Calculations on Li2FeNi3O8 in R-3m (+2.25% biaxial strain in the (0001) plane) with LDA yield a cell volume per atom of 9.1 A^3/atom.
Calculations on a free-standing 2D crystal of hafnium(IV) selenide (HfSe2) (+1.6% uniaxial strain in its plane, at right angles to a shortest lattice vector) with PBE yield an electron affinity χ of 5.06 eV.
With PBEsol, we obtain for SnCSi2O8 in Pm a cell volume per atom of 10.7 A^3/atom.
Calculations on Rb2AuSbI6 in P4/mmm with PBE+D3(BJ) (remark: doubtful) yield an average DOS within approximately ±0.2 eV of the Fermi level of 0.201 states/eV per atom.
With LDA, we obtain for PtPdSi2 in Pmn21 (-4.5% uniaxial strain along [100]) an average DOS within approximately ±0.2 eV of the Fermi level of 0.284 states/eV per atom.
With SevenNet-l3i5 (machine-learned potential), we obtain for ScGaO3 in P6_3cm an isotropic shear modulus μ (Hill approximation) of 77.35 GPa, an E_Hill of 202.4 GPa, an elastic constant C11 of 254.5 GPa, an elastic constant C12 of 131.1 GPa, an elastic constant C13 of 134.4 GPa and an elastic constant C33 of 276.3 GPa.
With r2SCAN, we obtain for La4InSnSi4 in P4/m a cell volume per atom of 25.6 A^3/atom.
With rigid-ion Morse (force field), we obtain for Mg4ZnO5 in R-3m a bulk modulus of 172 GPa.